| Crystal | Space group | Case | Method | Remark | Result |
|---|---|---|---|---|---|
| zirconium(IV) silicate | #141 | nearest-neighbor La_Zr–N_O pair, charge +1, spin 1/2, about C1 symmetry, nucleus: Zr with 8 O at 2.08 to 2.33 Å, 4.25 Å from the atom with the most spin | PBEsol on HSE06 geometries | a lower, rearranged state exists; the isotropic part lacks core polarization | anisotropic component (A∥ − A_iso)/2 of the ⁹¹Zr hyperfine tensor -3.11 MHz |
| reaction Al(CH3)2Cl* → Al(CH3)Cl* + CH3* on Al/Sc-terminated Al3Sc(111) precovered with 2.5 (MeCp) per nm² | - | 2.03 nm² cell | optB88-vdW//rev-vdW-DF2 | the same calculation in rev-vdW-DF2 missed its lab check on clean surfaces' barriers; the surface itself rearranges; the layer rearranges into a higher form than its reference, and a lower one may exist; may include a further rebuilding of the surface; any barrier to entering the layer is left out | saddle-point energy with respect to the gaseous reactant -0.39 eV |
| SiH2Cl2 on the GaN(0001) surface with three Cl atoms per four top-layer Ga | - | coverage 0.95 per nm², intact | HSE06-D3//r2SCAN+rVV10 | not checked against measurements; the slab has an unscreened polarization field | binding energy to the surface (negative if bound) -0.39 eV |
| SiF3-NHSi(OH)3 Si3N4 model cluster at the second transition state of aqueous H3O⁺ hydrolysis of its Si-N bond | - | 3 further explicit waters, etchant at 1 mol/L, associative path; at this point: H transfer | B3LYP-D4/C-PCM | - | Si-N bond distance (bond to the leaving group) 1.719 Å; absolute value of the imaginary frequency 183 cm^-1 |
| one N2 molecule on free-standing monolayer h-BN with a four-atom hole (one N and its three neighbours) whose 6 rim atoms each carry one H | - | in its physisorption well | r2SCAN+rVV10 | - | minimum distance between any N atom of the molecule and any N atom of the sheet 3.43 Å; r(N-N) of the molecule 1.099 Å; largest sheet-atom displacement 1.49 Å; total spin magnetic moment 0.00 Bohr magnetons |
| a-Al2O3 on a-InGaZnO4 | - | O atom (bonded to 1 Ga at 1.84 Å, 1 Zn at 2.04 Å and 1 In at 2.16 Å; 2.7 Å from the defect's centre; 1.7 Å into the amorphous InGaZnO4 from the interface) at an O vacancy (charge 0; 3.9 Å into the amorphous InGaZnO4 from the interface) in a stack | PBEsol ΔSCF on HSE06 geometries | atoms' shifts narrowly missed their lab check; one small model of the interface; includes a wider rearrangement of the stack | O 1s core-electron binding energy shift (ΔCEBE), zeroed at the interior average of the amorphous InGaZnO4 film without the defect 0.10 eV; initial-state contribution to the O 1s core-level shift relative to the mean line position inside defect-free amorphous InGaZnO4 0.15 eV; total minus initial-state O 1s BE shift, both measured from the mean line inside the amorphous InGaZnO4 with the defect absent -0.05 eV |
| interstitial Co in amorphous Ge2As3Se5 | - | charge -1, mean over cells' lowest sites | r²SCAN | a learned potential made the glass; the guest binds to a flaw of the glass in some cells | Q_B(Co) 0.52 e; total magnetic moment 2 Bohr magnetons |
| Mo-substituted Zn2SnO4 (P4122) (3.12% Zn-site substitution, [Mo] = 7.7×10²⁰ cm⁻³) | - | periodic array of neutral dopants, site beside 6 O, at the undoped r2SCAN lattice, no spin-orbit coupling | LAK on r2SCAN geometries | the same calculation in HSE06 missed its lab check | ΔE_BM (pristine host, rigid-band model, equal electron density) 0.942 eV; m*_e,opt of the undoped host in the RBA at matched carrier density 0.400 m0; bare plasma frequency ω_p of the pristine host under rigid-band n-type doping to the same carrier density 1.63 eV |
| t-phase HfO2 (space group P42/nmc) with 6.25 cation% Y and 6.25 cation% Ta | - | clamped to the polar phase's (001) plane at 0% biaxial strain, in its own lowest orientation, one quasi-random Hf28Y2Ta2O64 cell | HSE06 on r2SCAN+rVV10 geometries | not checked against measurements; the tetragonal cell is distorted, and is tetragonal only on average | highest occupied level relative to that of the polar Pca2_1 film, aligned at the anions -0.08 eV; ΔE_C relative to the polar Pca21 film (aligned at the anions) 0.07 eV |
| clean RuO2(110) surface | - | etch step *Ru + *OH + HF(g) → *Ru-F + H2O(g) (HF turning OH into H2O; once the site has reacted with 1 HF), 1.18 nm² cell | r2SCAN+rVV10 | r2SCAN+rVV10's magnetism here may be an artefact | length of the Ru–F bond formed in the reaction, in the product geometry 1.88 Å |
| Al6Re | Cmcm | interstitial O next to a vacancy of Re | r2SCAN + defect scattering theory | not checked against measurements; only the initial slope, as a whole at.% may add far less; probably only metastable against splitting into two defects | orientationally averaged specific residual resistivity (dilute limit) 133 μΩ cm per at.%; specific residual resistivity along the a axis (dilute limit) 218 μΩ cm per at.%; dilute-limit defect resistivity per at.% for current along b 89.7 μΩ cm per at.%; specific residual resistivity along the c axis (dilute limit) 91.0 μΩ cm per at.% |
| polar orthorhombic (Pca21) HfO2 with Si on 6.25% of the cation sites and Sn on 6.25% of the cation sites | - | stress-free, one quasi-random Hf28Si2Sn2O64 cell, uniform polarization reversal with the polar and spacer layers swapping roles | r2SCAN+rVV10 | the polar phase is strongly distorted | V‡ per cation site 34.35 Å^3; calculated bandgap (at the transition state) 4.9 eV |